Computed values

[HSE] baddeleyite (zirconium(IV) oxide), complex formed by a Sr substitutional on Zr and a Ge substitutional on Zr, charge -1, spin 1/2, about C1 symmetry, nucleus: Zr with 7 O at 2.07 to 2.21 Å, 2.16 Å from the atom with the most spin (remark: this charge is never the stable one; the sign means little, as η is near 1): ⁹¹Zr quadrupole coupling constant CQ = -23.8 MHz, electric field gradient asymmetry parameter = 0.90
[r2SCAN on HSE06 geometries] HfZrO4 [Pc], Al on Zr's site next to interstitial H, polar orthorhombic phase, Hf and Zr in alternate (001) planes, charge -1, spin 1/2, about C1 symmetry, nucleus: Zr with 7 O at 2.06 to 2.28 Å, 3.47 Å from the atom with the most spin (remark: not checked against measurements; this charge is never the stable one): ⁹¹Zr quadrupole coupling constant CQ = -17.4 MHz